Calculated properties

Crystal	Case	Functional	Remark	Defect-induced S 2p BE shift in the initial-state approximation (one atom, 3.7 Å from the defect center) [eV]	Defect-induced Hf 4f BE shift in the initial-state approximation (one atom, 3.8 Å from the defect center) [eV]	Defect-induced O 1s core-level binding energy shift (initial-state approximation, single atom at 4.0 Å from the defect centre, lower-valued of 2 groups there) [eV]	Defect-induced initial-state O 1s binding-energy shift for one atom 4.0 Å from the defect center (higher-valued of 2 site types at that distance) [eV]	Defect-induced Hf 4f BE shift in the initial-state approximation (one atom, 4.1 Å from the defect center) [eV]
a-HfO$_2$ on monolayer WS$_2$	O vacancy (charge +2; 2.1 Å into the amorphous HfO2 from the interface; nearest its centre are O at 1.9 Å, O at 2.4 Å and Hf at 2.4 Å) in a stack	PBEsol on HSE06+D3(BJ) geometries	atoms' shifts narrowly missed their lab check; one small model of the interface; includes a wider rearrangement of the stack	0.17	0.49	0.29	0.88	0.56